Within PET-OMat-S (machine-learned potential), rock salt silicon carbide (+2.4% uniaxial strain along [111]) is found to have an energy relative to the unstrained cell of 11.19 meV/atom and a uniaxial stress, positive in tension of 16.79 GPa. Within SevenNet-0 (machine-learned potential), hexagonal MoN (molybdenum mononitride) (space group P6$_3$/mmc) (+2.4% uniaxial strain along [0001], other dimensions held) is found to have an energy relative to the unstrained cell of 14.05 meV/atom and a uniaxial stress, positive in tension of 18.10 GPa. orthorhombic Pb$_2$HfTiO$_6$ (space group Pmm2) (+0.8% biaxial strain in the (001) plane) was studied in PBE, where its energy relative to the unstrained cell equals 0.975 meV/atom and its mean in-plane stress, positive in tension equals 1.521 GPa. Within SevenNet-l3i5 (machine-learned potential), AgLaNCl (space group R3m) (+3% biaxial strain in the (0001) plane) is found to have an energy relative to the unstrained cell of 16.04 meV/atom and a mean in-plane stress, positive in tension of 4.085 GPa.